Calculated properties

Task: estimate the r2SCAN+U result for Li2Ni3O6 (space group P-1).
Answer: net magnetic moment 0.00 μB per atom

Task: estimate the PBEsol+DMFT at 600 K, paramagnetic result for Ag2FeCl4 (space group I-42m).
Answer: largest instantaneous local moment along one axis by DMFT 3.89 μB, paramagnet's largest lasting local moment along one axis by DMFT 3.9 μB and gap of the paramagnet by DMFT 1.9 eV

Q: What does DD-r2SCANH give for NaB2F7 (space group C2)?
A: The excess of the least direct gap over the band gap by DD-r2SCANH is 0.00 eV.

Q: What does r²SCAN give for Na3CuF5 (space group C2/c)?
A: The density is 3.33 g/cm³ and the cohesive energy is 3.80 eV/atom.